DFT results

| Formula | Space group | Case | Method | Remark | Result |
|---|---|---|---|---|---|
| silicon carbide | P6_3mc, No. 186 | As on Si's site at the stacking fault (4,1) on (0001), 4H structure, Zhdanov symbol written toward the silicon face, +1 charge state, energy zero at its cubic site in the bulk on the lower-energy side of the polar stacking fault | r2SCAN (VASP) | not checked against measurements; uncertain by about 0.005 eV from the potential step across the fault | segregation energy in a cubic-stacked layer 0.3 Å from the fault centre towards the cation face 0.089 eV; relative defect energy ΔE at a cubic (k) site 2.2 Å from the fault mid-plane towards the anion-polar face 0.021 eV; E_seg (hexagonal stacking, 2.8 Å from the fault midplane toward the cation face) 0.134 eV; relative defect energy ΔE at a cubic (k) site 4.7 Å from the fault mid-plane towards the anion-polar face -0.004 eV; E_seg (hexagonal stacking, 10.4 Å from the fault midplane toward the cation face) 0.068 eV |
| Ge | Fd-3m | Sn on Ge's site at the intrinsic stacking fault on (111), charge 0, relative to its site in the bulk | r2SCAN (VASP) | not checked against measurements | segregation energy in a hexagonally stacked layer 0.4 Å from the fault centre -0.047 eV; segregation energy in a hexagonally stacked layer 2.9 Å from the fault centre -0.032 eV; E_seg (cubic stacking, 3.7 Å from the fault midplane) -0.012 eV; E_seg (cubic stacking, 10.3 Å from the fault midplane) -0.001 eV |
| gallium arsenide | F-43m, No. 216 | interstitial H at the coherent twin boundary on (111), rotational twin, q = +1, referenced to its lowest-energy bulk site on the polar fault's low-energy side | r2SCAN (VASP) | not checked against measurements; uncertain by about 0.005 eV from the potential step across the fault | site energy E_site for a position adjacent to 1 As and offset 0.1 Å from the middle of the fault toward the cation-polar face -0.055 eV; site energy E_site for a position adjacent to 1 As and offset 0.5 Å from the middle of the fault toward the cation-polar face 0.386 eV; site energy E_site for a position adjacent to 1 As and offset 1.7 Å from the middle of the fault toward the anion-polar face -0.013 eV; site energy E_site for a position adjacent to 1 As and offset 2.1 Å from the middle of the fault toward the cation-polar face 0.365 eV; site energy E_site for a position adjacent to 1 As and offset 3.2 Å from the middle of the fault toward the anion-polar face 0.014 eV; site energy E_site for a position adjacent to 1 As and offset 3.4 Å from the middle of the fault toward the cation-polar face -0.004 eV |
| gallium phosphide | F-43m, No. 216 | Ti on Ga's site at the antiphase boundary on (110), boundary with a lateral offset from the ideal structure, +1 charge state, energy at its bulk site set to zero | HSE06 on r2SCAN geometries (VASP) | not checked against measurements | site energy ΔE with a coordination shell of 3 P and 1 Ga, 0.9 Å from the central plane of the planar defect 0.545 eV; segregation energy at a site with 4 phosphorus neighbours, 2.9 Å from the fault centre -0.061 eV |